With HSE06-D3(BJ)//r²SCAN+rVV10, we obtain for the reaction [C6H6N]* + HfCl4 → Cl* + [C6H6N]HfCl3 at a full inhibitor layer of aniline (bound by aniline + NH2* → C6H6N* + NH3; 3.8 per nm²) on aminated m-HfO$_2$(001) with 3.8 bridging NH$_2$/nm² and 3.8 bridging OH/nm² (surface cell area 1.06 nm²) (remark: not checked against measurements; the slab has a lower form) a reaction energy between isolated reactants and isolated products of 1.20 eV.